cubic Al3GaN4 in #215
functional: r²SCAN
excess enthalpy over a mechanical mixture of F-43m GaN and F-43m AlN: 0.025 meV per atom